Crystal & Space group & System & Functional & Remark & Result \\
\hline
cubic BAs & - & substitutional N impurity at the As site ($\mathrm{N_{As}}$) & r2SCAN meta-GGA & - & unpaired electrons (charge 0) 0.0; unpaired electrons (charge -1) 1; local moment on the N atom (charge -1, in its PAW sphere) 0.07 μB \\
alpha-quartz SiO$_2$ & P3$_2$21, no. 154 & substitutional Ce impurity at the Si site ($\mathrm{Ce_{Si}}$) & r2SCAN meta-GGA & - & unpaired electrons (charge +2) 0.0; unpaired electrons (charge +1) 1; unpaired electrons (charge 0) 0.0; unpaired electrons (charge -1) 1; local moment on the Ce atom (charge +1, in its PAW sphere) -0.01 μB; local moment on the Ce atom (charge -1, in its PAW sphere) 0.94 μB \\
Ge & - & substitutional Cu ($\mathrm{Cu_{Ge}}$) & r2SCAN meta-GGA & the spin is unsure & unpaired electrons (charge -1) 0.0; unpaired electrons (charge -2) 1; unpaired electrons (charge -3) 0.0; local moment on the Cu atom (charge -2, in its PAW sphere) 0.12 μB \\
B-Ta$_2$O$_5$ & - & substitutional W impurity at the Ta site ($\mathrm{W_{Ta}}$) & r2SCAN meta-GGA & the spin is unsure & unpaired electrons (charge +1) 0.0; unpaired electrons (charge 0) 1; unpaired electrons (charge -1) 2; unpaired electrons (charge -2) 3; unpaired electrons (charge -3) 2; local moment on the W atom (charge 0, in its PAW sphere) 0.72 μB \\